Calculated properties

a mean-field microkinetic model on optB88-vdW//rev-vdW-DF2 (worse than guessing on published processes) predicts that Ir deposited on Ir(111) by thermal ALD with alternating Ir(MeCp)(CHD) and O2 pulses (doses: 10 Pa for 2 s then 100 Pa for 10 s, with 5 s purges, chd: 1,3-cyclohexadiene) (remark: this model missed its lab check; the model has no sink for the precursor's carbon, so any that stays limits growth; self-limited growth, with solid C favoured; not yet steady) has a net GPC (Ir, 200 °C) of 1.9 atoms/nm².